Within CHGNet 0.3.0 (machine-learned potential), the (100) surface of GaAl3N4 [Pmn21] (6.3 Å film) is found to have a γ_surf of 1.50 J/m2.
orthorhombic O4SnTi [Pmmm] was studied in MACE-MPA-0 (machine-learned potential), where its V/N equals 11.6 Å3/atom.
Within DFT-PBE, orthorhombic O4SiSn(010) [Cmmm] (6.5 Å thick layer) is found to have a γ_surf of 0.86 J/m2.
B2 RuTi(110) [Pm-3m] (13.1 Å thick layer) was studied in DFT-PBE, where its density of electronic states g(E) within roughly 0.2 eV on either side of the Fermi level equals 0.639 states/eV per atom.
Within DFT-PBEsol, hexagonal Co2Fe(11-20) [P-6m2] (3.7 Å thick layer) is found to have a γ_surf of 2.73 J/m2.
Within DFT-PBE, rhombohedral Al3AsIn2Sb4(11-20) [R3m] (8.9 Å thick layer) is found to have an average distance from each atom to its closest neighbor of 2.668 Å, a separation of the film's two opposite outermost atomic planes of 7.773 Å and a minimum distance between any two atoms of 2.492 Å.
trigonal SeSn3Te2(10-10) [P-3m1] (15.1 Å thick layer) was studied in DFT-PBEsol, where its ionization potential (IP) equals 4.28 eV.
Within DFT-PBEsol, the (010) surface of Pt5NiSi3 [Amm2] (16.9 Å film) is found to have a γ_surf of 1.75 J/m2.
Within DFT-PBE, orthorhombic AsNbPTa [Pmm2] is found to have a bulk modulus of 183 GPa.
hexagonal Cu2InSb(11-20) [P-6m2] (6.3 Å thick layer) was studied in r2SCAN+rVV10, where its electron work function equals 4.71 eV.
A freestanding sheet of O1-NiO2 (1-layer-thick film) was studied in vdW-DF, where its ionization potential (IP) equals 8.49 eV.
rhombohedral CdGeO6SiZn [R3] was studied in SevenNet-0 (machine-learned potential), where its θ_D from the mean sound velocity equals 419.5 K.
The (110) surface of MnCoPdNi [Pmm2] (4.2 Å film) was studied in PET-OMat-S (machine-learned potential), where its γ_surf equals 1.59 J/m2.
monoclinic AlAsGa2P2(010) [Cm] (3.9 Å thick layer) was studied in DFT-PBE, where its electron affinity equals 3.71 eV.
Neutral Ga_Al in trigonal AlGaInP3 [P3m1] (periodic cell with 24 atoms) was studied in HSE06@PBE, where its computed maximum bandgap in the neighbourhood of the Fermi energy equals 1.760 eV and its computed occupied-unoccupied gap equals 1.760 eV.
Within PET-OMat-S (machine-learned potential), neutral v_Sn (site 2 of 2) in trigonal Ge2Sn [P3m1] (Ge-rich limit, 24-atom supercell) is found to have a defect formation enthalpy ΔH_f of 2.39 eV.